compound & system & method & remark & result \\
\hline
OH-terminated amorphous HfO$_{2}$ (6.7 OH nm⁻²) & reaction O-H* + SiMe2(NMe2)2 → O-SiMe2(NMe2)* + HNMe2 (SiMe2(NMe2)2 = bis(dimethylamino)dimethylsilane), 1.19 nm² slab cell, gas phase at 10 Pa & transition-state theory on optB88-vdW//r²SCAN+rVV10 & not checked against measurements; one patch of a glass that a learned potential made; other bonds change too & −k$_{B}$ d ln k$_{des}$/d(1/T) of the gaseous product at 250 °C 0.54 eV; log10 of the rate coefficient for desorption of the gaseous product in s⁻¹ at 250 °C 11.5 \\
OH-terminated amorphous Al$_{2}$O$_{3}$ (7.2 OH nm⁻²) & reaction O-H* + GaMe3 → O-GaMe2* + CH4 (GaMe3 = trimethylgallium), 1.11 nm² slab cell, gas phase at 10 Pa & transition-state theory on r²SCAN+rVV10 & not checked against measurements; one patch of a glass that a learned potential made; the slab has a lower form & −k$_{B}$ d ln k$_{des}$/d(1/T) of the gaseous product at 250 °C 0.07 eV; log₁₀ of the Arrhenius prefactor for desorption of the gaseous reaction product, in s⁻¹, at 250 °C 12.5; log10 of the rate coefficient for desorption of the gaseous product in s⁻¹ at 250 °C 11.8 \\
NH$_{2}$/NH-terminated amorphous Si$_{3}$N$_{4}$ (4.3 NH$_{2}$/nm², 4.3 NH/nm²) & reaction N-H* + MoCp2H2 → N-MoH2(C5H5)* + CpH (MoCp2H2 = bis(cyclopentadienyl)dihydridomolybdenum), 1.16 nm² slab cell, gas phase at 10 Pa & transition-state theory on rev-vdW-DF2//r²SCAN+rVV10 & not checked against measurements; its edge-sharing tetrahedra may be unusually reactive; one patch of a glass that a learned potential made; the slab has a lower form & −k$_{B}$ d ln k$_{des}$/d(1/T) of the gaseous product at 250 °C 1.01 eV; log10 of the rate coefficient for desorption of the gaseous product in s⁻¹ at 250 °C 9.1 \\
methylated amorphous SiO$_{2}$ with 2.8 Si-CH$_{3}$/nm² and 1.4 OH/nm² (model of SiOCH) & reaction O-H* + Hf(OiPr)4 → O-Hf(OiPr)3* + iPrOH (Hf(OiPr)4 = tetraisopropoxohafnium), 1.45 nm² slab cell, gas phase at 10 Pa & transition-state theory on HSE06-D3(BJ)//r²SCAN+rVV10 & not checked against measurements; one patch of a glass that a learned potential made; the slab may have a lower form & −k$_{B}$ d ln k$_{des}$/d(1/T) of the gaseous product at 250 °C 0.80 eV; log10 of the rate coefficient for desorption of the gaseous product in s⁻¹ at 250 °C 10.0 \\